ZrTi3Si3Ge (space group Pm, #6), biaxially strained by +1.5% in the (010) plane
functional: PBEsol
density of states within about 0.2 eV of the Fermi level: 0.327 states/eV per atom
energy relative to the unstrained cell: 5.681 meV/atom
mean in-plane stress, positive in tension: 3.797 GPa